DFT results

## wurtzite AlN (P63mc), interstitial N next to interstitial N, charge 0, C1 symmetry, local vibrational mode: the 3rd highest of 3
HSE06 at r²SCAN's lattice results
harmonic wavenumber: 1069 cm-1

## wurtzite GaN (P63mc), B on Ga's site next to Mg on Ga's site, charge 0, C1 symmetry, local vibrational mode: the 5th highest of 9, mostly of atoms other than the defect's B, in a phonon gap
DFT (r2SCAN) results
remark: its lab check passed, but had no case like this
harmonic wavenumber: 500 cm-1

## hydroxylated α-cristobalite SiO2(101) (single silanols, 4.9 OH/nm²), band of the bend of OH bonded to Si (mixed with the Si-O stretch of OH bonded to Si; motion of the slab's own bonds; 5 modes per cell) at the reacting site after the step O-SiMe3* + BCl3 → O-BCl2* + SiMe3Cl (earlier: SiMe3(NMe2) binds at O-H and loses NMe2 as HNMe2), 1.6 nm² cell
rev-vdW-DF2 results
remark: such values missed their lab check in r2SCAN+rVV10; the product may have lower forms
intensity-weighted ⟨ν̃_harm⟩: 863 cm-1

## hydroxylated α-Al2O3(0001), with 15.3 bridging OH per nm², loss peak (mostly the O-H stretch of OH bonded to Hf; the lower in wavenumber of 2 such) in the infrared difference spectrum (after less before, reacting groups only, field normal to the surface, 20 cm-1 line width) of the step O-H* + O-Hf(OH)3* → (O)2Hf(OH)2* + H2O (earlier: HfCl4 binds at O-H and loses Cl as HCl, then H2O replaces the grafted group's Cl with OH, releasing HCl (three times)), 1.4 nm² cell
r²SCAN+rVV10 results
remark: such values missed their lab check in r2SCAN+rVV10; the product may have lower forms
harmonic wavenumber: 3837 cm-1

## wurtzite ZnO (P63mc), Cu on Zn's site next to S on O's site, charge +2, C1 symmetry, local vibrational mode: the 3rd highest of 3 found about its light atoms, mostly of atoms other than the defect's S, in a phonon gap
DFT (r2SCAN) results
remark: its lab check passed, but had no case like this
harmonic wavenumber: 288 cm-1
harmonic LVM frequency with the defect's S as S-34 instead of S-32: 287 cm-1
¹⁸O-labelled mode wavenumber in the harmonic approximation (label replacing one ¹⁶O at 1.66 Å from the S of the defect): 279 cm-1

## hydroxylated monoclinic HfO2(-111), with 2.3 terminal OH and 2.3 bridging OH per nm², band of the C-C stretch of CH3 bonded to C (2 modes per cell) at the reacting site after the step O-H* + AlEt3 → O-AlEt2* + C2H6, 1.3 nm² cell
r²SCAN+rVV10 results
remark: such values missed their lab check in r2SCAN+rVV10; the product may have lower forms
intensity-weighted ⟨ν̃_harm⟩: 1004 cm-1
harmonic frequency ω of the deuterated analog (D for H): 871 cm-1

## zinc-blende Si0.5Ge0.5, boron-antimony pair (B_Ge–Sb_Si), an ordered alloy, charge 0, C3v symmetry, local vibrational mode: the 3rd highest of 3, 2-fold degenerate, in a phonon gap
DFT (r2SCAN) results
remark: its lab check passed, but had no case like this
harmonic wavenumber: 287 cm-1
ω_harm (64-site cell, 1 k-point): 288 cm-1
harmonic LVM frequency for ¹⁰B instead of ¹¹B at the defect B site: 289 cm-1

## gallium arsenide, copper-lithium pair (Cu_Ga–Li_i), charge -1, C3v symmetry, local vibrational mode: the highest of 2, mainly a stretch of Cu-Li
HSE06 at r²SCAN's lattice results
ω_harm (64-site cell, 1 k-point): 372 cm-1

## indium phosphide, nitrogen-hydrogen pair (N_P–H_i), charge +1, C3v symmetry, local vibrational mode: the 3rd highest of 4, 2-fold degenerate
PBEsol at r²SCAN's lattice results
ω_harm (64-site cell, 1 k-point): 405 cm-1

## zincblende ZnS(110) surface with one H2S adsorbed per surface Zn atom and 1/3 of the molecules dissociated to SH + H, band of the bend of SH bonded to three Zn (the lower in wavenumber of 2 such; one mode per cell) at the reacting site before the step S-H* + HfCl4 → S-HfCl3* + HCl, 1.2 nm² cell
r²SCAN+rVV10 results
harmonic wavenumber: 555 cm-1
harmonic frequency ω of the deuterated analog (D for H): 408 cm-1

## clean Si0.25Ge0.75(001)-2×1, band of the Si-Si stretch of SiH bonded to two Cl and Si (mixed with the symmetric Si-Cl stretch of Cl bonded to Si; motion of the slab's own bonds; one mode per cell) at the reacting site after the step SiH2Cl2(g) → SiHCl2* + H* (at the two atoms of one dimer (bare Si and bare Si)), 2.5 nm² cell
DFT-PBEsol results
remark: the product may have lower forms
harmonic wavenumber: 435 cm-1

## clean Mo(110) surface, band of the bend of CH bonded to two C and two Mo (mixed with the C-C stretch of CH bonded to two C and two Mo; C-C stretch of CH bonded to two C and Mo; the 5th highest in wavenumber of 7 such; one mode per cell) at the reacting site before the step C5H5* + H* → CpH (earlier: CpH dissociates at a bond to H), 1.1 nm² cell
DFT-PBEsol results
remark: such values missed their lab check in r2SCAN+rVV10
harmonic wavenumber: 973 cm-1

## bare Ru(0001), band of the symmetric C-H stretch of CH3 bonded to Ga (2 modes per cell) at the reacting site after the step GaMe3 → GaMe2* + Me*, 1.0 nm² cell
r²SCAN+rVV10 results
remark: such values missed their lab check in r2SCAN+rVV10; the product may have lower forms
intensity-weighted ⟨ν̃_harm⟩: 2996 cm-1
fundamental frequency in the Morse oscillator model: 2867 cm-1
harmonic frequency ω of the deuterated analog (D for H): 2146 cm-1

## H/Si(100)-(2×1) at 1 ML coverage (one H on each dimerized Si), band of the Si-H stretch of SiH bonded to three Si (the 3rd highest in wavenumber of 3 such; one mode per cell) at the reacting site after the step Si-H* + Ir(acac)3 → Si-Ir(acac)2* + Hacac, 1.2 nm² cell
r²SCAN+rVV10 results
remark: the product may have lower forms
harmonic wavenumber: 2129 cm-1
fundamental frequency in the Morse oscillator model: 2048 cm-1
harmonic frequency ω of the deuterated analog (D for H): 1531 cm-1

## β-Si3N4(0001) (NH2: 6.0 nm⁻², NH: 6.0 nm⁻²), band of the antisymmetric N-H stretch of weakly hydrogen-bonded NH2 bonded to Hf and Si (the lower in wavenumber of 2 such; one mode per cell) at the reacting site after the step N-H* + N-HfCl3* → (N)2HfCl2* + HCl (earlier: HfCl4 binds at N-H and loses Cl as HCl), 1.5 nm² cell
DFT-PBEsol results
remark: such values missed their lab check in r2SCAN+rVV10; another conformer than in r2SCAN+rVV10; the product may have lower forms
harmonic wavenumber: 3390 cm-1

## bare Al(111), band of the antisymmetric C-H stretch of CH3 bonded to N (the higher in wavenumber of 2 such; 10 modes per cell) at the reacting site after the step Hf(NMe2)4 → Hf(NMe2)3* + NMe2*, 1.1 nm² cell
r²SCAN+rVV10 results
remark: such values missed their lab check in r2SCAN+rVV10; the product may have lower forms
intensity-weighted ⟨ν̃_harm⟩: 3031 cm-1
fundamental frequency in the Morse oscillator model: 2896 cm-1
harmonic frequency ω of the deuterated analog (D for H): 2244 cm-1

## bare β-Ga2O3(010), band of the symmetric C-H stretch of CH3 bonded to N (2 modes per cell) at the reacting site after the step SiMe3(NMe2) → SiMe3* + NMe2*, 1.4 nm² cell
DFT-PBEsol results
remark: such values missed their lab check in r2SCAN+rVV10; the product may have lower forms
intensity-weighted ⟨ν̃_harm⟩: 2921 cm-1

## hexagonal La2O3 (P-3m1), Ge on La's site next to Si on La's site, charge 0, C1 but nearly Cs symmetry, local vibrational mode: the highest of 4 found about its light atoms, mainly a stretch of O-Si
RPBE at r²SCAN's lattice results
remark: its lab check passed, but had no case like this
harmonic wavenumber: 872 cm-1

## zinc selenide, phosphorus-on-selenium substitution (P_Se), charge -1, Td symmetry, local vibrational mode: the only one, 3-fold degenerate
DFT (r2SCAN) results
harmonic wavenumber: 372 cm-1
ω_harm (64-site cell, 1 k-point): 377 cm-1

## clean W(110) surface, band of the antisymmetric deformation of CH3 bonded to Si (2 modes per cell) at the reacting site after the step SiMe3(NMe2) → SiMe3* + NMe2*, 1.1 nm² cell
DFT-PBEsol results
remark: such values missed their lab check in r2SCAN+rVV10; the product may have lower forms
intensity-weighted ⟨ν̃_harm⟩: 1367 cm-1

## otherwise H-covered Ge(001)-2×1, band of the twist of BH2 bonded to two Ge (mixed with the wag of H bonded to B and Ge; one mode per cell) at the reacting site after the step B2H6(g) → BH3* + BH3(g) (at the two atoms of one dimer (bare Ge and bare Ge)), 2.6 nm² cell
r²SCAN+rVV10 results
remark: the product may have lower forms
harmonic wavenumber: 936 cm-1
harmonic frequency ω of the deuterated analog (D for H): 673 cm-1

## amorphous InGaZnO4 with 6.9 OH per nm², band of the rock of SiH2 bonded to two O (mixed with the skeletal bend at SiH2 bonded to two O; one mode per cell) at the reacting site after the step O-SiH2(NEt2)* + H2O → O-SiH2(OH)* + HNEt2 (earlier: SiH2(NEt2)2 binds at O-H and loses NEt2 as HNEt2), 1.2 nm² cell
r²SCAN+rVV10 results
remark: such values missed their lab check in r2SCAN+rVV10; one small patch, and a learned potential made the glass; the product may have lower forms
harmonic wavenumber: 739 cm-1
harmonic frequency ω of the deuterated analog (D for H): 610 cm-1

## 2H-WS2 (P63/mmc), N on S's site next to Ta on W's site, 2H polytype, at the measured lattice, charge 0, Cs symmetry, local vibrational mode: the 2nd highest of 4, mainly a stretch of Ta-N
DFT (r2SCAN) results
harmonic wavenumber: 611 cm-1
harmonic LVM frequency (defect nitrogen as ¹⁵N instead of ¹⁴N): 592 cm-1

## HfZrO4 (Pc), C on O's site, polar orthorhombic phase, Hf and Zr in alternate (001) planes, charge +3, at a 4-fold site of O, C1 symmetry, local vibrational mode: the 2nd highest of 2, an asymmetric O-C-O stretch
HSE06 at r²SCAN's lattice results
remark: its lab check passed, but had no case like this
harmonic wavenumber: 1053 cm-1